[r²SCAN+rVV10 shifted to the HSE06 gap] Na2Ir(OH)6 [P-1]: calculated optical absorption onset relative to Eg = 0.11 eV, energy at which direct absorption first reaches 10 per micrometre = 4.42 eV, α at 589 nm (direct transitions only) = 1.0 per μm, theoretical maximum power conversion efficiency of a 0.5 μm thick solar cell from direct absorption = 11.7 %
[r2SCAN meta-GGA] LaPt5Ga2 [Immm]: number of electrons in occupied 5d states per La atom = 2.0, occupied La 5d band centre relative to EF = -3.06 eV, number of electrons in occupied 4f states per La atom = 0.2, occupied La 4f band centre relative to EF = -2.24 eV, number of electrons in occupied 5d states per Pt atom = 9.0, occupied Pt 5d band centre relative to EF = -3.39 eV
[r2SCAN meta-GGA] Sr2ZrNbO6 [P4/mmm]: bulk modulus K = 175 GPa
[r2SCAN meta-GGA] MgRhPt2B [P4/mmm]: solar-weighted absorptance of an optically thick sample = 41 %, fraction of daylight transmitted by a 10-nm-thick film = 15 %, width of the energy range where the principal components of Re ε differ in sign = 0.00 eV, average interband ε₂ between 800 and 2500 nm = 35